## Li₂CdSiSe₄ [I4̄, #82], -0.8% [100] uniaxial strain
DFT-PBEsol results
remark: without LO-TO splitting
highest optical phonon frequency at Γ: 408 cm-1

## LiTaN₂ [I4̄2d, #122]
PET-MAD-S 1.6+D3(BJ) (machine-learned potential) results
remark: without LO-TO splitting
highest optical phonon frequency at Γ: 883 cm-1